DFT results

Q: What does HSE06@PBE give for a sheet of In3GaSe3S (+2.4% biaxial strain in its plane)?
A: The theoretical smallest direct gap is 2.262 eV.

Task: estimate the DFT-PBEsol result for N₅Nb₂Ta₂V in C2/m, #12 (at 6 GPa).
Answer: lattice constant a 10.10 Å, lattice constant b 3.030 Å, lattice constant c 7.478 Å, density 11.12 g/cm³, mean distance to the nearest neighbour 2.115 Å and shortest distance from Ta to its first shell of neighbours 2.098 Å